When an O atom (of a hydroxyl; neighbours Ga at 1.86 Å (which has 4 O), Zn at 1.95 Å (2 O); H at 0.993 Å; 0.99 Å from the defect) at interstitial H (charge -1; as a hydroxyl; nearest metals Ga at 2.4 Å, Zn at 2.5 Å, Ga at 2.5 Å, Zn at 2.7 Å and Zn at 2.8 Å) in amorphous InGaZnO4 (cooled at 3 K/ps) is calculated with HSE06 on r2SCAN geometries (remark: such values missed their lab check; a learned potential made the glass; it may ionize in a larger cell; metals trap two of the electrons, and in HSE06 such forms are almost never as stable as charge +1; includes a lasting rearrangement of the glass; the sign means little, as η is near 1), the nuclear quadrupole coupling constant C_Q of ¹⁷O is -5.92 MHz and the η (EFG) is 0.96.